Ti15VS32 (C2/m) by r2SCANh → calculated band gap 0.24 eV
MgIn2Te4 (I-4) by an optimally tuned hybrid with spin-orbit coupling → calculated band gap 2.07 eV
RaZrO3 (Pm-3m) by hybrid DFT (HSE06) → calculated band gap 4.69 eV
Y2PdGe (P21/m) by DFT (r2SCAN) → calculated band gap 0.00 eV
Ga4SnSb2Se (I-42m) by G0W0 with spin-orbit coupling → calculated band gap 0.49 eV
TaRu3H (Pm-3m) by hybrid DFT (HSE06) → calculated band gap 0.00 eV
BaCeO3 (Pnma) by hybrid DFT (HSE06) → calculated band gap 4.18 eV [experimental value: band gap 3.2 eV (perovskite)]
LiIn(CO3)2 (R-3) by hybrid DFT (HSE06) → calculated band gap 5.41 eV